Simulation summary

* RbZn4(BO3)3 (P2/c), neutral B vacancy, site 4g at 0.19 0.15 0.95, B-rich: DFT-r2SCAN unrelaxed E$_{form}$ 10.86 eV, ΔM$_{net}$ 1 Bohr magnetons
* inverse perovskite Ba$_{3}$SiO, (0 0 1)-oriented surface, terminated by 2 Ba over Ba, from the bulk band edges: r2SCAN+rVV10 valence band maximum below the vacuum level 1.86 eV
* Y$_{3}$Mg$_{2}$Ir$_{2}$PdZn (Amm2, orthorhombic), (0 0 1)-oriented surface, terminated by half a plane of Zn over 2 Mg and, on the other side, terminated by half a plane of Zn over 2 Y: DFT-r2SCAN mean specific surface energy 1.24 J/m2, half the trace of the mean surface stress tensor (tensile positive) 1.5 N/m
* diindium trisulfide (In$_{2}$S$_{3}$) (R$\bar{3}$c, rhombohedral), chlorine incorporated on the sulfur sublattice (Cl$_{\mathrm{S}}$): r2SCAN with HSE06 band edges (remark: further charges may be stable) ε(+/0) − E$_{v}$ 1.39 eV, E$_{c}$ − ε(+/0) 0.00 eV
* Ag3AuSeS (I213), Ag vacancy, site 12b at 0.86 0 0.25: r2SCAN with HSE06 band edges ε(0/-) − E$_{v}$ 0.03 eV, E$_{c}$ − ε(0/-) 0.97 eV
* BaAg2SnSe4 (I222), La on Ba's site, in the growth that favours it most: r2SCAN+rVV10 with HSE06 band edges (remark: further charges may be stable) energy of defect formation with the Fermi level at the gap centre 1.23 eV
* Gd2S3-type yttrium sesquioxide, magnesium incorporated on the yttrium sublattice (Mg$_{\mathrm{Y}}$), Wyckoff position 4c at (0.18, 0.25, 0.2): DD-RSH-CAM ε(+/-) − E$_{v}$ 1.56 eV, E$_{c}$ − ε(+/-) 3.82 eV
* monoclinic zirconium(IV) oxide (P2$_{1}$/c, monoclinic), magnesium incorporated on the zirconium sublattice adjacent to nitrogen incorporated on the oxygen sublattice (Mg$_{\mathrm{Zr}}$–N$_{\mathrm{O}}$): DFT-HSE06 (remark: Mg_Zr–N_O(+5) has rearranged away from the named sites; Mg_Zr–N_O(+5) may not be converged) μ$_{spin}$(q = +5) 0 Bohr magnetons
* O1-lithium titanium disulfide, (0001)-oriented surface, terminated by half a plane of Li over S: DFT-r2SCAN μ$_{loc}$ (topmost Ti atoms) 0.72 Bohr magnetons
* Sc3AgAl3Si2 (P-62m), (11-20) surface, ending in Sc over AgSi2 and, on the other side, ending in 2 Sc over Al: DFT-r2SCAN mean specific surface energy 1.27 J/m2, half the trace of the mean surface stress tensor (tensile positive) 1.6 N/m
* barium diazide (Ba(N$_{3}$)$_{2}$) (P2$_{1}$/m, monoclinic), oxygen incorporated on the nitrogen sublattice (O$_{\mathrm{N}}$), site multiplicity 2, Wyckoff letter e, coordinates 0.78 0.25 0.58: r2SCAN with HSE06 band edges (remark: further charges may be stable) number of unpaired spins in charge state +1 0.00, number of unpaired spins in charge state 0 1, number of unpaired spins in charge state -1 0.00
* elemental silicon (Si), nitrogen interstitial defect (N$_{\mathrm{i}}$): r2SCAN with HSE06 band edges zero-phonon energy for electron capture at a centre of charge +1 0.62 eV, structural relaxation energy after a defect of charge +1 captures an electron 0.28 eV, average phonon energy for electron capture in charge state +1 21 meV, lower bound on the electron–phonon coupling strength (Huang–Rhys S) for electron capture at defect charge +1 13.3, classical barrier for electron capture by multiphonon emission at a center of charge +1 0.10 eV, photoluminescence peak energy for radiative recombination of a conduction-band electron with the defect in charge state +1 0.34 eV